Calculated properties

ZrTi₃N₄ (space group C2/m), [001] axis strained uniaxially by +1.5%
functional: WC
density of states within about 0.2 eV of the Fermi energy: 0.403 states/eV per atom
strain energy per atom: 2.668 meV per atom
axial stress under uniaxial loading (tensile positive): 5.659 GPa

Pd₆GeBi (space group R3̄m)
functional: r2SCAN
density of states within about 0.2 eV of the Fermi energy: 0.513 states/eV per atom

MnCo3PbGa3 (space group R3), +2% biaxial strain in the (0001) plane
functional: PBE
density of states within about 0.2 eV of the Fermi energy: 0.454 states/eV per atom
spin polarisation of the electronic states near the Fermi level: -27.34 %
largest local spin magnetic moment μ_spin: 3.501 Bohr magnetons

Ni₃Zn₃GaSb (space group Amm2), pressurized to 8 GPa
functional: PBE
density of states within about 0.2 eV of the Fermi energy: 0.379 states/eV per atom

PtPd₂NiSi₄ (space group Pm), +3% [010] uniaxial strain, lateral dimensions fixed
functional: PBEsol
density of states within about 0.2 eV of the Fermi energy: 0.268 states/eV per atom
strain energy per atom: 8.451 meV per atom
axial stress under uniaxial loading (tensile positive): 6.406 GPa

PdSe₂ (palladium diselenide) (space group P6₃/mmc)
functional: PBEsol
density of states within about 0.2 eV of the Fermi energy: 0.553 states/eV per atom

InAl₃ (space group P6̄m2)
functional: r2SCAN
remark: doubtful
density of states within about 0.2 eV of the Fermi energy: 0.405 states/eV per atom
mean Fermi velocity ⟨vF⟩: 11.99 10⁵ m/s

Li₃Bi (lithium bismuthide) (space group P6₃/mmc)
functional: PBE
remark: doubtful: the average over energy may be far from the value at the Fermi level itself, and can even change the other way
density of states within about 0.2 eV of the Fermi energy: 0.178 states/eV per atom

Mn₂NAs (space group P6̄m2)
functional: LDA
density of states within about 0.2 eV of the Fermi energy: 0.730 states/eV per atom
mean Fermi velocity ⟨vF⟩: 2.483 10⁵ m/s
spin polarisation of the electronic states near the Fermi level: -4.90 %
largest local spin magnetic moment μ_spin: 1.257 Bohr magnetons

hcp titanium
functional: PBE
density of states within about 0.2 eV of the Fermi energy: 1.087 states/eV per atom
mean Fermi velocity ⟨vF⟩: 2.720 10⁵ m/s
GH: 42.52 GPa
isotropic Young's modulus in the Voigt–Reuss–Hill (VRH) scheme: 113.4 GPa
C11: 168.4 GPa
C12: 92.73 GPa
experiment: shear modulus = 45 GPa, Young's modulus = 107 GPa (>99% pure), C11 = 162.4 GPa (α, hexagonal close-packed, single crystal, 298 K, adiabatic), C12 = 92 GPa (hcp)

Cu2SeBr2 (space group Pmmm), at 2 GPa
functional: r2SCAN+rVV10
density of states within about 0.2 eV of the Fermi energy: 0.751 states/eV per atom

Pt₂Ni₂GeSi₃ (space group Pm), -1.6% (100) biaxial strain
functional: PBE
density of states within about 0.2 eV of the Fermi energy: 0.339 states/eV per atom
average in-plane normal stress (+ tensile, − compressive): -4.245 GPa

AgInBi (space group Imm2), [010] axis strained uniaxially by -2%
functional: PBEsol
density of states within about 0.2 eV of the Fermi energy: 0.436 states/eV per atom
mean Fermi velocity ⟨vF⟩: 9.429 10⁵ m/s
axial stress under uniaxial loading (tensile positive): -0.367 GPa

VSnS4 (space group P2/m), -0.8% uniaxial strain along [001]
functional: LDA
density of states within about 0.2 eV of the Fermi energy: 0.445 states/eV per atom
spin polarisation of the electronic states near the Fermi level: 38.19 %
largest local spin magnetic moment μ_spin: 0.733 Bohr magnetons
strain energy per atom: 0.474 meV per atom
axial stress under uniaxial loading (tensile positive): -1.094 GPa

TaNbRu₆ (space group P4/mmm)
functional: PBEsol
density of states within about 0.2 eV of the Fermi energy: 1.095 states/eV per atom

RbC₈ (rubidium graphite) (space group P6/mmm), [0001] axis strained uniaxially by +1%
functional: LDA
density of states within about 0.2 eV of the Fermi energy: 0.236 states/eV per atom
strain energy per atom: 0.094 meV per atom
axial stress under uniaxial loading (tensile positive): 0.466 GPa